First-principles data

1. Pt4SiGe3 (Pm): r²SCAN smallest first-neighbour distance of platinum 2.396 Å, d_max from Pt to its first coordination shell 3.063 Å
2. trigonal MgCdZn2O4 (P3m1, no. 156), biaxially strained by +2.25% in the (11-20) plane: PBE0@PBE calculated VBM–CBM gap 2.65 eV
3. monoclinic HfTaMoC3 (C2/c, no. 15): GGA-PBE electronic DOS in a window of about ±0.4 eV centered on the Fermi energy 0.401 states/eV per atom
4. TiGeO4 (Cmmm), -2% biaxial strain in the (100) plane: PBE+U ΔE vs. the undeformed cell 14.48 meV per atom, average in-plane normal stress (+ tensile, − compressive) -11.56 GPa